Simulation summary

SiOCH, modeled as methylated amorphous SiO2 with 2.8 Si-CH3 and 1.4 OH per nm², reaction [C4H9O3P]H* + RuO4 → [C4H9O3P]ORuO2(OH)* at a full inhibitor layer of butylphosphonic acid (bound by BuPO3H2 + OH* → PC4H10O3* + H2O; 0.7 per nm²), 1.45 nm² cell, gas at 10 Pa | transition-state theory on r2SCAN+rVV10 (remark: not checked against measurements; one patch of a glass that a learned potential made; the slab may have a lower form; with estimated vibrations) | log10 of the net rate per site in s⁻¹ at 150 °C, ignoring competing reactions: -5.7 | log10 of the net rate per site in s⁻¹ at 250 °C, ignoring competing reactions: -4.4 | log10 of the net rate per site in s⁻¹ at 350 °C, ignoring competing reactions: -3.6